Computed values

DFT-r2SCAN run on RbKLiP (P6₃mc) (remark: doubtful: it relaxed to a cell whose proportions differ from the given one's by over 8%) finished: effective mass of electrons = 0.21 mₑ
PET-MAD-S 1.6 (machine-learned potential) run on Ti₃Mo₄ (I4/mmm), biaxial ε∥ = -1.6%, (001) plane finished: cell volume per atom = 15.9 Å^3/atom
DFT-PBEsol run on SrOsF₆ (R3̄) (remark: doubtful: the cell is unstable against strain in DFT) finished: elastic tensor component C11 = 56.61 GPa, elastic tensor component C12 = 34.75 GPa, elastic tensor component C13 = 23.56 GPa, elastic tensor component C33 = 103.1 GPa, elastic tensor component C44 = -1.46 GPa
DFT-HSE06 run on NbCu₂ (P6/mmm) (remark: without LO-TO splitting) finished: highest phonon wavenumber at q = 0 (without LO–TO splitting) = 240 cm^-1
HSE06+D3(BJ) run on C₂Cl₄N₃P (Cmcm), at a pressure of 2 GPa finished: cell volume per atom = 17.3 Å^3/atom
PET-MAD-S 1.6 (machine-learned potential) run on Ti₁₅Cd₆Bi₂As (Fmmm) finished: G_VRH = 42.04 GPa, E_VRH = 110.6 GPa, VRH Poisson's ratio = 0.315, vL (polycrystal) = 4.645 km/s, S-wave velocity of the polycrystalline material = 2.413 km/s, elastic Debye temperature θD = 306.4 K
DFT-PBEsol run on Ni6CuGe (P-6m2) finished: lattice constant a = 4.968 Å, length of lattice vector c = 4.038 Å, theoretical density = 9.397 g cm⁻³, avg. NN distance rNN = 2.464 Å, shortest center-to-vertex distance in the Ge coordination polyhedron = 2.484 Å, longest Ge–neighbour distance in the first coordination sphere = 2.489 Å
PBEsol+D3(BJ) run on C₁₀H₆Tl₂F₄N₄ (C2/m), at a pressure of 1 GPa (remark: doubtful) finished: orientationally averaged effective hole mass (harmonic average) = 2.247 mₑ